When the (110) half-Heusler LiMgSb surface is calculated with RPBE, the DFT-RPBE adsorption energy E_ads of N is 1.11 eV.
When the (11-20) Lu8Y7ScO24 surface (P-3m1, No. 164) is calculated with r2SCAN, the surface energy σ is 1.34 J/m^2.
We ran r2SCAN on Y2InAl2 (Cmmm, No. 65) and found that its ΔHf is -0.57 eV/atom.
When Pd6Te (R-3m) is calculated with r2SCAN, the ΔHf is -0.14 eV/atom.